First-principles data

Ag3O4PdY (Pnma) by r2SCAN meta-GGA -> calculated lowest direct bandgap 1.48 eV
Hf4Os3Au (Im-3m) by r2SCAN meta-GGA -> atomic volume 17.6 Å³/atom
GeMg3O5 (Cmcm) by r2SCAN meta-GGA -> atomic volume 9.6 Å³/atom
Fe3GaGe2 (P6/mmm) by r2SCAN meta-GGA -> maximum magnetic moment on an individual atom 2.24 Bohr magnetons, magnetization 0.00 T, modulus of the electron spin polarization P(E_F) 0.00 %, energy of the lowest non-ferromagnetic order relative to the ferromagnetic state -39 meV per magnetic atom
CsS2Sc (C2/c) by derived from DFT (r2SCAN) -> band gap of the r2SCAN starting point for G0W0 2.89 eV
Cu2CdGeTe4 (I-42m) by r2SCAN+rVV10 -> bulk modulus 54 GPa
Cu3O5W (Pmma) by r2SCAN+U -> heat of formation -1.27 eV per atom
Bi4Yb3Zn3 (I-43d) by r2SCAN meta-GGA -> atomic volume 25.8 Å³/atom
PtTcO4 (I41md), (211) surface by r2SCAN meta-GGA -> γ_surf 1.46 J/m^2
4H-NbSe2 (P-6m2) by r2SCAN+rVV10 -> theoretical density 6.20 g/cc, ΔE vs. competing phases -47 meV/atom, crystal binding energy relative to isolated atoms 5.07 eV per atom, electronic DOS g(E_F) 0.34 per eV per atom; vs expt.: density = 6.28 g/cm³ (layered hexagonal)
GeMnN5Si2 (P21/m) by r2SCAN+rVV10 -> theoretical density 4.22 g/cc, ΔE vs. competing phases 48 meV/atom, crystal binding energy relative to isolated atoms 5.43 eV per atom
Al6Ge (R-3) by the RPA on formation and cohesion (on r2SCAN's orbitals) -> RPA-calculated E_form 0.08 eV per atom, atomisation energy per atom within the random phase approximation (RPA) 3.24 eV per atom
In2SnO2 (I4/mmm) by r2SCAN+rVV10 -> theoretical density 6.20 g/cc, ΔE vs. competing phases 45 meV/atom, crystal binding energy relative to isolated atoms 4.12 eV per atom, electronic DOS g(E_F) 0.06 per eV per atom
InO5RhTi (P-1) by r2SCAN meta-GGA -> calculated lowest direct bandgap 1.37 eV
K3MoO5 (I4/m) by derived from DFT (r2SCAN) -> band gap of the r2SCAN starting point for G0W0 2.18 eV
MoO6PdRu (Pc) by r2SCAN meta-GGA -> magnetization M 0.02 Bohr magnetons per atom
Fr2HgO2 (I4/mmm) by r2SCAN meta-GGA -> bulk modulus 24 GPa
AsCoGaO3Sr2 (P4/nmm) by r2SCAN meta-GGA -> heat of formation -2.05 eV per atom
GaMnNi2Sc2 (P-3m1), (10-11) facet by r2SCAN meta-GGA -> γ_surf 1.74 J/m^2
In2S8TiZr3 (R-3m), (0001) facet by r2SCAN meta-GGA -> work function 3.99 eV
Mn5NiSi2Ti4 (Amm2) by r2SCAN meta-GGA -> atomic volume 13.5 Å³/atom
Ga2KSbSe2 (P-4m2) by HSE06 hybrid DFT -> calculated E_g 0.81 eV
Al6Ca3Ni4O24Y3 (R-3c) by r2SCAN meta-GGA -> heat of formation -2.73 eV per atom
Ge2O6SrV (C2/c) by HSEsol -> magnetization M 0.00 Bohr magnetons per atom
Cl7Fe2Fr (Pnma) by r2SCAN+U -> heat of formation -1.30 eV per atom
CrFeO3 (C2/m) by r2SCAN+U -> atomic volume 10.8 Å³/atom
Cu4Fe2O5 (I-42d) by r2SCAN+U -> magnetization M 0.00 Bohr magnetons per atom
CrO4Os (I41md) by r2SCAN+rVV10 -> bulk modulus 257 GPa
F6PdSn (R-3) by r2SCAN meta-GGA (remark: the magnetic order is undecided) -> magnetization M 0.25 Bohr magnetons per atom
Si4C2ON2 (Pnma) by HSE06 hybrid DFT -> calculated E_g 4.19 eV
N3NbSnSr (P21/m) by r2SCAN meta-GGA -> atomic volume 17.4 Å³/atom
GaIn2Mg (R3m) by r2SCAN meta-GGA -> magnetization M 0.00 Bohr magnetons per atom